First-principles data

- orthorhombic Al1 Fe2 Mn1 in #71: r²SCAN L* 80, color coordinate a* 1, CIELAB b* 3, C*_ab 3
- Zr4CuZn in I422: r²SCAN L* 82, color coordinate a* -1, CIELAB b* 5, C*_ab 5
- monoclinic C4 Ca1 La2 Ru1 in #12: r²SCAN L* 71, color coordinate a* 3, CIELAB b* 5, C*_ab 5
- trigonal Ta4 Ti2 W3 in #164: r²SCAN L* 74, color coordinate a* 1, CIELAB b* 1, C*_ab 1
- hexagonal La1 Si10 in #194: r²SCAN L* 86, color coordinate a* -1, CIELAB b* 2, C*_ab 2
- rhombohedral Ag8 Ga6 Mg1 in #148: r²SCAN L* 90, color coordinate a* 1, CIELAB b* 1, C*_ab 2
- tetragonal Fe1 Pt1 Rh2 in #123: r²SCAN L* 89, color coordinate a* -2, CIELAB b* 2, C*_ab 2
- orthorhombic Al1 Au4 in #65: r²SCAN L* 91, color coordinate a* -3, CIELAB b* 8, C*_ab 9
- La2Pd5P2 in P4/mmm: r²SCAN L* 78, color coordinate a* -2, CIELAB b* 5, C*_ab 6
- cubic Al2 Cr1 Fe1 in #225: r²SCAN L* 71, color coordinate a* -4, CIELAB b* -3, C*_ab 5
- cubic Ni1 Rh1 Ta1 Zn1 in #216: r²SCAN L* 76, color coordinate a* 2, CIELAB b* -3, C*_ab 4
- Ag4ZnIn in P4/mmm: r²SCAN L* 86, color coordinate a* 4, CIELAB b* 3, C*_ab 5
- hexagonal C3 Ga1 Ta4 in #194: r²SCAN L* 81, color coordinate a* -4, CIELAB b* 2, C*_ab 4
- monoclinic Ge2 La6 S3 Se1 in #12: r2SCAN+rVV10 L* 60, color coordinate a* 4, CIELAB b* 1, C*_ab 4
- BaNiCuGe2 in I-4m2: r²SCAN L* 72, color coordinate a* 9, CIELAB b* 4, C*_ab 10
- tetragonal Ge3 La1 Ni1 in #107: r²SCAN L* 81, color coordinate a* 0.00, CIELAB b* 4, C*_ab 4
- tetragonal Au3 Ba2 In4 Mg1 in #115: r²SCAN L* 81, color coordinate a* 3, CIELAB b* 11, C*_ab 11
- tetragonal Nb4 Ni4 Si7 in #139: r²SCAN L* 76, color coordinate a* 0.00, CIELAB b* 9, C*_ab 9
- orthorhombic Cu5 Pd3 in #65: r²SCAN L* 82, color coordinate a* 1, CIELAB b* 6, C*_ab 6
- tetragonal In5 Ni2 Zr1 in #139: r²SCAN L* 78, color coordinate a* 1, CIELAB b* 0.00, C*_ab 1
- Sc2Ni3Zn4 in Fmmm: r²SCAN L* 84, color coordinate a* 0.00, CIELAB b* 7, C*_ab 7
- orthorhombic In11 Sr3 in #71: r²SCAN L* 85, color coordinate a* -2, CIELAB b* -2, C*_ab 2
- tetragonal Co3 Ga16 Sm4 in #123: r²SCAN L* 80, color coordinate a* 0.00, CIELAB b* 0.00, C*_ab 0.00
- orthorhombic Pt4 Sc2 Si3 in #64: r²SCAN L* 74, color coordinate a* 2, CIELAB b* 4, C*_ab 4
- tetragonal Ca4 Pd3 Zn1 in #140: r²SCAN L* 80, color coordinate a* 1, CIELAB b* 11, C*_ab 11
- orthorhombic Pd2 Sc2 Si3 in #63: r²SCAN L* 76, color coordinate a* 0.00, CIELAB b* 3, C*_ab 3
- filled skutterudite CaRu4As12: r²SCAN L* 74, color coordinate a* -4, CIELAB b* 0.00, C*_ab 4
- orthorhombic Ca1 Ga2 Ru1 in #62: r²SCAN L* 72, color coordinate a* 1, CIELAB b* 0.00, C*_ab 1
- tetragonal Co1 Cu1 Ge1 in #129: r²SCAN L* 79, color coordinate a* 1, CIELAB b* 3, C*_ab 4
- cubic Cu2 Ga1 Rh1 in #216: r²SCAN L* 80, color coordinate a* 2, CIELAB b* 8, C*_ab 8
- hexagonal Cu1 Si1 Tm1 in #194: r²SCAN L* 79, color coordinate a* 2, CIELAB b* 24, C*_ab 24
- orthorhombic Ca3 Mg9 Zn2 in #71: r²SCAN L* 90, color coordinate a* 1, CIELAB b* 4, C*_ab 4